Calculated properties

crystal & space group & theory & hole eff. mass (directional harmonic avg.) [m0] & G_VRH [GPa] & Hill-averaged Young's modulus [GPa] & elastic modulus C11 [GPa] & elastic modulus C12 [GPa] & elastic modulus C13 [GPa] \\
\hline
CaGa2P4Si & I-42m, #121 & GGA-PBEsol & 0.442 & 18.70 & 51.35 & 110.8 & 60.22 & 60.80 \\